Computed values

compound, system, theory, remark, core-electron binding energy shift ΔCEBE of O 1s from the O mean in the defect-free film [eV]
amorphous InGaZnO4 of low density (5.24 g/cm³), "O atom (neighbours Ga at 1.84 Å (which has 4 O), Ga at 1.96 Å (5 O), In at 2.11 Å (5 O); 2.43 Å from the defect) at an O vacancy (charge +2; the missing O was bonded to 1 In, 1 Ga and 1 Zn; nearest metals In at 2.5 Å, Zn at 2.7 Å, Ga at 2.8 Å, Zn at 3.0 Å and In at 3.1 Å)", r2SCAN ΔSCF, "not checked against measurements; a learned potential made the glass; without the cell's charged background, about 0.2 eV higher per unit of positive charge", 0.84